Task: estimate the PBEsol result for KCuVN2 (No. 115) ([110] axis strained uniaxially by -2%).
Answer: density of states within about 0.2 eV of the Fermi energy 0.408 states/eV per atom, spin polarization around the Fermi energy 18.13 %, maximum site-projected spin moment 0.682 μB, E_strain 4.322 meV per atom and stress along the uniaxial loading direction (positive for tension) -4.683 GPa

Task: estimate the WC result for SrCaRu2O6 (No. 121).
Answer: density of states within about 0.2 eV of the Fermi energy 0.494 states/eV per atom, spin polarization around the Fermi energy -31.52 % and maximum site-projected spin moment 0.968 μB

Q: What does LAK give for Li4Tl2CTe (No. 166)?
A: The density of states within about 0.2 eV of the Fermi energy is 0.259 states/eV per atom.

Task: estimate the optB86b-vdW result for NbWMoS6 (No. 8) (under biaxial strain of -1% in the (100) plane).
Answer: density of states within about 0.2 eV of the Fermi energy 0.348 states/eV per atom

Q: What does PBEsol give for Cu (P = 1.5 GPa)?
A: The density of states within about 0.2 eV of the Fermi energy is 0.294 states/eV per atom, the average band velocity magnitude at E_F is 11.01 10⁵ m/s and the melting point is 1446 K.
When Cu (Fm-3m) at ambient pressure is measured, the melting point is 1357 K (approximate).

Task: estimate the LDA result for TiMoN2 (No. 187).
Answer: density of states within about 0.2 eV of the Fermi energy 0.363 states/eV per atom and average band velocity magnitude at E_F 2.125 10⁵ m/s

Q: What does LDA give for TaWSi4 (No. 65) ([001] axis strained uniaxially by -0.75%)?
A: The density of states within about 0.2 eV of the Fermi energy is 0.236 states/eV per atom.

Task: estimate the PBEsol result for TiH2 (No. 225) (at the lattice parameters of ZrH2).
Answer: density of states within about 0.2 eV of the Fermi energy 0.732 states/eV per atom and average band velocity magnitude at E_F 1.646 10⁵ m/s

Q: What does LAK give for Al4N3Sb (No. 156) (P = 2 GPa)?
A: The density of states within about 0.2 eV of the Fermi energy is 0.126 states/eV per atom.

Task: estimate the PBEsol result for Ti2MoN3 (Immm).
Answer: density of states within about 0.2 eV of the Fermi energy 0.449 states/eV per atom

Task: estimate the PBEsol result for Ti3Cu2Al2 (No. 107) (under biaxial strain of -3% in the (001) plane).
Answer: density of states within about 0.2 eV of the Fermi energy 0.704 states/eV per atom, E_strain 12.25 meV per atom and mean in-plane stress (negative in compression) -4.481 GPa

Task: estimate the PBE result for rhombohedral Sb (under biaxial strain of -3% in the (10-10) plane) (remark: doubtful).
Answer: density of states within about 0.2 eV of the Fermi energy 0.087 states/eV per atom

Q: What does WC give for CoZn (P-6m2)?
A: The density of states within about 0.2 eV of the Fermi energy is 1.136 states/eV per atom, the average band velocity magnitude at E_F is 2.602 10⁵ m/s, the spin polarization around the Fermi energy is -59.73 % and the maximum site-projected spin moment is 1.319 μB.

Task: estimate the r2SCAN result for HfCoNiSi2 (No. 119) ([001] axis strained uniaxially by +3%).
Answer: density of states within about 0.2 eV of the Fermi energy 0.437 states/eV per atom, spin polarization around the Fermi energy 2.63 % and maximum site-projected spin moment 0.865 μB

Task: estimate the PBEsol result for PdNiGeSi (No. 6) (under biaxial strain of +3% in the (001) plane).
Answer: density of states within about 0.2 eV of the Fermi energy 0.258 states/eV per atom, E_strain 16.45 meV per atom and mean in-plane stress (negative in compression) 6.072 GPa

Task: estimate the optB86b-vdW result for CoIr2Si6 (No. 164) (+2% uniaxial deformation along [1-100], cell otherwise fixed).
Answer: density of states within about 0.2 eV of the Fermi energy 0.338 states/eV per atom, E_strain 4.203 meV per atom and stress along the uniaxial loading direction (positive for tension) 4.562 GPa

Q: What does LDA give for 1T-PtTe2?
A: The density of states within about 0.2 eV of the Fermi energy is 0.430 states/eV per atom and the average band velocity magnitude at E_F is 5.567 10⁵ m/s.

Task: estimate the PBEsol result for Ni3AgAl4 (No. 65) (under biaxial strain of -1.5% in the (001) plane).
Answer: density of states within about 0.2 eV of the Fermi energy 0.332 states/eV per atom and mean in-plane stress (negative in compression) -1.963 GPa

Q: What does rev-vdW-DF2 give for SnPt2Se6 (P-3m1) (+3% biaxial strain in the (0001) plane, other dimensions held)?
A: The density of states within about 0.2 eV of the Fermi energy is 0.185 states/eV per atom, the E_strain is 21.76 meV per atom and the mean in-plane stress (negative in compression) is 5.016 GPa.

Task: estimate the LDA result for WMoP2Br2 (No. 187) (P = 2 GPa).
Answer: density of states within about 0.2 eV of the Fermi energy 0.911 states/eV per atom

Q: What does r2SCAN give for quaternary Heusler MnFeCoGe?
A: The density of states within about 0.2 eV of the Fermi energy is 0.524 states/eV per atom, the average band velocity magnitude at E_F is 1.835 10⁵ m/s, the spin polarization around the Fermi energy is 82.75 % and the maximum site-projected spin moment is 3.018 μB.

Task: estimate the PBE result for WMoSb2 (No. 187).
Answer: density of states within about 0.2 eV of the Fermi energy 0.515 states/eV per atom and average band velocity magnitude at E_F 4.985 10⁵ m/s

Task: estimate the r2SCAN result for IrCoNiSi6 (No. 156).
Answer: density of states within about 0.2 eV of the Fermi energy 0.229 states/eV per atom

Task: estimate the LDA result for RuNbO4 (No. 65) (+3.6% uniaxial deformation along [100], cell otherwise fixed).
Answer: density of states within about 0.2 eV of the Fermi energy 0.819 states/eV per atom, E_strain 20.02 meV per atom and stress along the uniaxial loading direction (positive for tension) 15.91 GPa

Task: estimate the PBEsol result for alpha-MoB2 (No. 191).
Answer: density of states within about 0.2 eV of the Fermi energy 0.485 states/eV per atom and average band velocity magnitude at E_F 6.523 10⁵ m/s

Q: What does WC give for HfZrC2 (No. 166)?
A: The density of states within about 0.2 eV of the Fermi energy is 0.149 states/eV per atom.

Task: estimate the PBE result for Pt4Si3Ge (No. 6) (under biaxial strain of +1.5% in the (001) plane).
Answer: density of states within about 0.2 eV of the Fermi energy 0.254 states/eV per atom, E_strain 4.925 meV per atom and mean in-plane stress (negative in compression) 3.314 GPa

Task: estimate the r2SCAN result for BiRuO3 (R3c).
Answer: density of states within about 0.2 eV of the Fermi energy 0.639 states/eV per atom

Task: estimate the PBE result for LiHgSn (No. 194) (remark: doubtful).
Answer: density of states within about 0.2 eV of the Fermi energy 0.420 states/eV per atom

Q: What does LDA give for a sheet of ReSTe (on the lattice of WSTe)?
A: The density of states within about 0.2 eV of the Fermi energy is 1.001 states/eV per atom.

Q: What does LDA give for LiHgB2C2 (No. 164) (P = 8 GPa)?
A: The density of states within about 0.2 eV of the Fermi energy is 0.243 states/eV per atom.

Q: What does AM05 give for MoNiCuAl (No. 47) (+1% biaxial strain parallel to (001), zero out-of-plane strain)?
A: The density of states within about 0.2 eV of the Fermi energy is 1.072 states/eV per atom and the average band velocity magnitude at E_F is 2.495 10⁵ m/s.